First-principles data

Calculations on gallium-site beryllium in indium gallium zinc oxide (R3m) (ordered approximant, net defect charge +1 e) with r2SCAN yield an off-center displacement of Be of 0.39 Å. With PBEsol, we obtain for an ordered alloy with O on 1 of 16 Ge sites in Ge (Fd-3m) (neutral Ge15O cell of symmetry Imm2) an average cell edge a reduced to the host unit cell of 5.724 Å, an average lattice parameter b of the host cell of 5.609 Å, an average lattice constant ⟨c⟩ in terms of the host cell of 5.609 Å and a mean angle between the b and c axes of the host cell of 88.91 deg. With dielectric-dependent r2SCAN hybrid on r2SCAN geometries, we obtain for the perfect screw dislocation in GaP (F-43m) (Burgers vector 1/2⟨110⟩, line along ⟨110⟩, lowest core structure found, dipole array with cores 19 Å apart) (remark: not checked against measurements; a split core, whose energy depends on the cell; the lowest core is split in two, so its energy depends on the cell) an E_core + E_el per unit length of dislocation of 0.897 eV/Å. With r2SCAN+rVV10 on rev-vdW-DF2 geometries, we obtain for an ordered monolayer of the carboxylic acid C7HF5O2 (R-COOH → RCOO* + H*, R = pentafluorophenyl, H* on a surface anion) on bare anatase TiO2(101) slab (molecules packed at 3.45 per nm², 2 to a cell) (remark: not checked against measurements) an energy change per molecule on reaction of the gas with the uncoated surface (negative if energy is released) of -1.99 eV. With PBEsol, we obtain for tetragonal HfO2:Y,V (P42/nmc, 6.25% Y and 6.25% V relative to all cations) (zero stress, one Hf28Y2V2O64 special quasirandom structure (SQS)) (remark: the same calculation in r2SCAN+rVV10 missed its lab check; the tetragonal cell is distorted, and is tetragonal only on average; linear only in small fields) a mean static relative permittivity at constant strain of 41.4, a minimum principal value of the static relative permittivity tensor at fixed strain of 22.6, an ε_2^S (static, ε_1^S ≤ ε_2^S ≤ ε_3^S, principal values) of 44.5 and a maximum principal value of the clamped static dielectric tensor (constant strain) of 57.2. Calculations on the metal with the most spin at an O vacancy (charge +1) in amorphous In-Ga-O with In:Ga = 1:5 with HSE06 on r2SCAN geometries (remark: not checked against measurements; a learned potential made the glass; this method's Ga and In couplings were 30 to 70% too small in two measured radicals; the isotropic part lacks core polarization; such forms are almost never the stable ones; some sites may ionize in a larger cell; some sites aren't minima in HSE06) yield a mean isotropic ⁶⁹Ga HFC over 22 sites where that is Ga of 2093 MHz, a minimum isotropic ⁶⁹Ga HFC over 22 sites where that is Ga of 1134 MHz, a highest isotropic ⁶⁹Ga hyperfine coupling constant among 22 sites where that is Ga of 4160 MHz, a spread (1σ) of the ⁶⁹Ga Fermi contact coupling constant over 22 sites where that is Ga of 853 MHz and an isotropic ⁶⁹Ga hyperfine coupling (mean over the 19 sites where it's bonded to 3 O) of 2160 MHz. Calculations on an O atom (bonded to 3 In and 1 Ga at 1.85 to 2.52 Å) in amorphous In-Ga-O with In:Ga = 3:1 (sample 7, generated by quenching, no defect introduced) with r2SCAN (remark: such values missed their lab check; a learned potential made the glass; the sign means little, as η is near 1) yield a nuclear quadrupole coupling constant C_Q of ¹⁷O of 3.20 MHz and a η_Q of 0.90. With DD-PBE0 on HSE06 geometries, we obtain for the vacancy–tungsten complex (V_Zr–W_Hf) in HZO (Pc) (polar orthorhombic phase, Hf and Zr in alternate (001) planes, charge -3, spin 1/2, about C1 symmetry, nucleus: Zr with 7 O at 2.03 to 2.26 Å, 3.75 Å from the atom with the most spin) (remark: hardly checked against measurements for such a metal; the isotropic part is numerically unsure by about 3 MHz; the isotropic part lacks core polarization) a ⁹¹Zr isotropic hyperfine coupling constant of -6.99 MHz. Calculations on the gas-phase abstraction reaction of F atoms with Ga(C2H5)3 to give Ga(CH3CH)(C2H5)2 and HF with ωB97M-V//ωB97X-D3(BJ) yield an Eckart tunneling correction factor for the highest transition state at 100 °C of 1, an Eckart tunneling correction factor for the highest transition state at 200 °C of 1, an Eckart tunneling correction factor for the highest transition state at 300 °C of 1 and an Eckart tunneling correction factor for the highest transition state at 400 °C of 1. Calculations on the molybdenum acetylacetonate complex Mo(acac)2 adsorbed on Mo(111) (acac: acetylacetonate) with optB88-vdW//rev-vdW-DF2 (remark: the same calculation in rev-vdW-DF2 missed its lab check) yield a ΔE_form (ref. Mo(s), CH4(g), H2O(g), H2(g)) of 4.80 eV. With PBEsol ΔSCF on r2SCAN+rVV10 geometries, we obtain for a Ta atom (in C8H20N2OTa; bonded to 2 N and O, and to 2 O of the surface) of the adsorbed product of the step O-Ta(NtBu)(NEt2)2* + H2O → O-Ta(NtBu)(NEt2)(OH)* + HNEt2 (earlier: Ta(NtBu)(NEt2)3 binds at O-H and loses NEt2 as HNEt2) on hydroxylated hexagonal La2O3(0001), with 10.0 OH per nm² (coverage 0.83 per nm²) (remark: not checked against measurements; one of several forms of this termination; the surface is metastable, as it has a lower form; the product may have lower forms; a little less sure, as it converged slowly; less sure for a transition metal in a compound) a core-level Ta 4f7/2 binding-energy shift (relative to Ta bonded to 4 N in gaseous Ta(NtBu)(NEt2)3) of -0.82 eV. Calculations on the vacancy–phosphorus complex (V_Si–P_Si) in α-quartz silica (spin state with total moment 1 μB for defect charge 0 and 0 μB for defect charge -1, metastable form of the defect at charge 0) with DD-r2SCAN (remark: the carrier changes its orbital on the way; from an extrapolated curve; such barriers missed their lab check, and real ones can be far lower) yield a classical barrier to hole trapping by the defect in charge state -1, from configuration-coordinate curves of 0.54 eV. With optB88-vdW//rev-vdW-DF2, we obtain for the reaction CCC* → C2* + C* on Al/Cu-terminated η2-CuAl(001) (axes b < c < a) (remark: the same calculation in rev-vdW-DF2 missed its lab check) a forward activation barrier from the adsorbed reactant of 1.10 eV. Calculations on the recoil ejection of H from the surface of OH/H2O (3:1) on AlN(0001), one ligand per top Al atom (1.00 nm² slab at 0 K, outermost H launched along the outward normal, 1 bond to substrate O) with RPBE on r2SCAN geometries (remark: not checked against measurements) yield a rigid dissociation energy for loss of neutral H (no atoms relaxed) of 5.13 eV. Calculations on the reaction Pb* + pyridine(g) → Pb(py)* (py = pyridine) at a top Pb atom (originally bonded to 7 F) on β-PbF2(111) (1.35 nm² cell) with rev-vdW-DF2//r2SCAN+rVV10 (remark: not checked against measurements) yield a reaction energy of the ligand uptake step of -0.54 eV. With r2SCAN molecular dynamics, we obtain for the recoil ejection of SiF3 from the surface of Si(100)-(2×1), with one H on each dimer atom, then modified (added HF: 5.1 per nm²) (kick along the outward normal to the group SiF3 as a whole, which has 1 Si-Si bond to the surface and whose Si lies 1.48 Å below the highest atom, 1.18 nm² cell at 0 K, one trajectory after a recoil of 5.412 eV) a net rise of the SiF3 over the first 14.8 fs of 0.51 Å, a net rise of the SiF3 over the first 31.3 fs of 1.03 Å, a net rise of the SiF3 over the first 49.3 fs of 1.52 Å, a net rise of the SiF3 over the first 71.8 fs of 2.03 Å, a net rise of the SiF3 over the first 100.3 fs of 2.50 Å and a net rise of the SiF3 over the first 164.8 fs of 3.01 Å. With PBEsol ΔSCF on r2SCAN+rVV10 geometries, we obtain for a surface Zn atom (bonded to 3 S, and to O of the adsorbate; 0.3 Å below the adsorbate-free surface's top heavy atom) beside intact adsorbed acetylacetone (enol) on bare zinc-blende ZnS(110) (surface coverage 0.82 nm⁻²) (remark: its lab check passed, but had no case like this; its calibration, in a metal, may not carry over) a binding energy E_b of the zinc 2p3/2 level with respect to the vacuum level of the surface without adsorbates (calibrated to one measured line) of 1027.15 eV. With PBEsol on HSE06 geometries, we obtain for aluminum-site technetium in alpha-alumina (charge +2, spin 1, about C1 symmetry, nucleus: O with 3 Al at 1.88 to 2.04 Å and 1 Tc at 1.93 Å, 1.93 Å from the atom with the most spin) a ¹⁷O A_iso of -1.17 MHz, a ¹⁷O dipolar hyperfine coupling T (A∥ = a_iso + 2T) of 5.35 MHz, a ¹⁷O quadrupole coupling constant of -2.53 MHz and a ∫(ρ↑ − ρ↓) dV over the atom's Voronoi cell of 0.139 electrons. Calculations on the overall reaction 5 TiF4(g) + 32 SiHCl3(g) → Ti5Si3(s) + 9 SiCl4(g) + 20 SiCl3F(g) + 16 H2(g) with ωB97M(2) with measured sublimation enthalpies and rev-vdW-DF2's formation energy of the solid (remark: the same calculation in ωB97M-V missed its lab check) yield a reaction enthalpy at 298 K of -6.37 eV. With r2SCAN ΔSCF on HSE06+D3(BJ) geometries, we obtain for a Hf atom (bonded to 5 O at 1.91 to 2.18 Å and 1 Cl at 2.74 Å; bonded to the added Cl; 2.3 Å into the amorphous HfO2 from the interface) at an O dangling bond (backed by two Hf) with Cl in place of the O (charge 0; 1.0 Å into the amorphous HfO2 from the interface) in a stack of amorphous HfO2/monolayer WS2 stack (remark: atoms' shifts narrowly missed their lab check; one small model of the interface; the frozen core made Hf's shifts 21% too large in test molecules) a Hf 4f core-level shift relative to the same atom in the defect-free structure of -0.01 eV. Calculations on a parallel bilayer of CaI2 in AbC BcA stacking (sites lettered from the bottom, anions in capitals) with LDA (remark: not checked against measurements) yield a ΔE_stack vs. AbC AbC of 6.62 meV per unit cell, a vertical distance between the nearest atomic planes of adjacent layers of 3.305 Å, an interlayer C-mode frequency (rigid-layer approximation) of 12.4 cm^-1 and an interlayer breathing mode frequency in the rigid-layer approximation of 26.2 cm^-1. Calculations on Sn→Al substitution (Sn in place of Al) at the Σ3 (111)[1-10] symmetric tilt GB in CsCl-structure NiAl (Γ = 1/0.57 atoms/nm²) with r2SCAN (remark: not checked against measurements) yield an impurity segregation energy at the most favourable site with respect to a substitutional lattice site in bulk NiAl (negative = exothermic) of -0.90 eV. With transition-state theory with Eckart tunneling on PW6B95-D3(BJ)//ωB97X-D3(BJ), we obtain for the gas-phase formation of GaH(C2H5)2 and GeH3CH2CH3 from Ga(C2H5)3 and GeH4 via ligand exchange (remark: not checked against measurements) a log₁₀[k_∞(100 °C)/(cm³ molec⁻¹ s⁻¹)] of -31.3, a log₁₀[k_∞(200 °C)/(cm³ molec⁻¹ s⁻¹)] of -27.7, a log₁₀[k_∞(300 °C)/(cm³ molec⁻¹ s⁻¹)] of -25.2 and a log₁₀[k_∞(400 °C)/(cm³ molec⁻¹ s⁻¹)] of -23.5. With harmonic transition-state theory on optB88-vdW//rev-vdW-DF2, we obtain for Si3H8* + F* -> SiH3SiH2SiH2* + HF* on Si/Ti-terminated C54 TiSi2 (131) (lattice parameters a < b < c) (remark: the same calculation in rev-vdW-DF2 missed its lab check on barriers; only an estimate, as no saddle converged; further bonds break past the saddle) a log10 of the forward rate constant in s⁻¹ at 200 °C, per site at unit coverages of -7.8, a log10 of the forward rate constant in s⁻¹ at 300 °C, per site at unit coverages of -4.0 and a log10 of the forward rate constant in s⁻¹ at 400 °C, per site at unit coverages of -1.3. With HSE06, we obtain for the vacancy–boron complex (V_Si–B_Si) in zinc-blende SiGe (alloy with ordered site occupancy, spin-only moment 1 μ_B at charge state 0, 2 μ_B at charge state -1) (remark: the spin is unsure; such values missed their lab check) a reorganisation energy λ for q = 0, starting at the q = -1 equilibrium geometry of 0.11 eV, a S (q = 0, from the q = -1 geometry) of 11, an effective phonon energy ħΩ in charge state 0, along the 0/-1 configuration coordinate of 10 meV, a reorganisation energy λ for q = -1, starting at the q = 0 equilibrium geometry of 0.14 eV, a S (q = -1, from the q = 0 geometry) of 13 and an effective phonon energy ħΩ in charge state -1, along the 0/-1 configuration coordinate of 11 meV. Calculations on AsH3 adsorbed on the hydroxylated monoclinic HfO2 (001) surface (7.6 bridging OH/nm²) (associative (non-dissociative) adsorption at 0.95 nm⁻²) with rev-vdW-DF2//r2SCAN+rVV10 (remark: not checked against measurements) yield an adsorption energy, defined as E(adsorbate/surface) − E(surface) − E(free adsorbate) of -0.36 eV. Calculations on the seventh transition state in the aqueous cleavage of the Si-N bond of Si(NH2)2(OH)-N(SiH3)2 (a cluster model of silicon nitride) by HF with H3PO4 (3 further explicit waters, etchant at 1 mol/L, its parts already together, associative path; at this point: Si-N breaks) with ωB97M-V/SMD//B3LYP-D4 yield a Si-N WBO (bond to leaving group) of 0.19, an intrinsic atomic orbital partial charge on the central silicon atom of 1.85 e and a charge of the departing N atom in the intrinsic atomic orbital basis of -1.14 e. With RPBE ΔSCF on r2SCAN+rVV10 geometries, we obtain for a surface Ir atom (bonded to 9 Ir, and to F of the adsorbate; 1.2 Å below the adsorbate-free surface's top heavy atom; one of 2 alike) beside intact adsorbed TiF4 on Ir(111), with a quarter layer of O in fcc hollows (2×2) (coverage 0.98 per nm²) (remark: its lab check passed, but had no case like this; partly dissociated, with a bond stretched by over 18%; a bond of the surface opens) an E_B(Ir 4f7/2) (E_F = 0, calibrated to one experimental line) of 60.59 eV and an Ir 4f7/2 binding energy shift relative to the substrate peak of -0.21 eV. With RPBE on r2SCAN geometries, we obtain for Sn substituted at the Zr position in non-crystalline Ru50Zr50 (site-averaged) (remark: the same calculation in r2SCAN missed its lab check; a learned potential made the glass; only 1 site gave a value; sites were chosen for an easy hop of the host's atom) a ΔE_a vs Zr self-diffusion, vacancy hop (barrier difference − binding) of -0.23 eV. Calculations on an Ti atom dissolved interstitially in amorphous AlN (most stable site in each amorphous cell, cell-averaged) with HSE06 on r2SCAN geometries (remark: not checked against measurements; a learned potential made the glass; charge or spin leaves the guest in some cells) yield a (4+/3+) charge transition level above the VBM of 1.32 eV and a (3+/2+) charge transition level above the VBM of 1.35 eV. Calculations on the gas-phase dissociative electron attachment e⁻ + NbMe5 → NbMe4⁻ + CH3 with CCSD(T)//ωB97X-D3(BJ) (remark: not checked against measurements) yield a thermochemical onset at 0 K of 1.23 eV. With G0W0@ωB97X-D3(BJ)//ωB97X-D3(BJ), we obtain for gaseous SiCl2(OH)2 (name: dichlorodihydroxysilane) (remark: not checked against measurements) an IE of occupied level 12, numbered from the top with degenerate levels merged of 20.3 eV, an IE of occupied level 13, numbered from the top with degenerate levels merged of 25.5 eV, an IE of occupied level 14, numbered from the top with degenerate levels merged of 26.1 eV and an IE of occupied level 15, numbered from the top with degenerate levels merged of 32.5 eV.